With MACE-MPA-0 (machine-learned potential), we obtain for cubic Cs$_2$NaAsBr$_6$ [Fm-3m, No. 225] a formation energy of -1.39 eV per atom. With DFT (LDA), we obtain for monoclinic Ti$_4$As$_4$Te$_3$Se [C2, No. 5] (remark: doubtful: it includes the strain energy of another functional's geometry) a formation energy of -0.80 eV per atom. With SCAN, we obtain for TaZnGaAl [I-4m2] (remark: doubtful: it includes the strain energy of another functional's geometry) a formation energy of -0.19 eV per atom. Calculations on monoclinic Sr$_3$Tl$_2$As$_4$ [C2/m, No. 12] with AM05 (remark: doubtful: it includes the strain energy of another functional's geometry) yield a formation energy of -0.71 eV per atom. With r2SCAN+rVV10, we obtain for cubic CrNi$_5$ [F-43m, No. 216] (remark: not the ground state) a formation energy of 0.18 eV per atom. Calculations on monoclinic SnSiP$_2$ [Cm, No. 8] with HSE06+D3(BJ) (remark: doubtful: it includes the strain energy of another functional's geometry) yield a formation energy of -0.01 eV per atom. With r2SCAN+SOC, we obtain for tetragonal Ti$_2$Pt [I4/mmm, No. 139] a formation energy of -0.76 eV per atom. With r2SCAN+rVV10, we obtain for orthorhombic Hg$_3$ZnSe$_2$Te$_2$ [Amm2, No. 38] a formation energy of -0.28 eV per atom.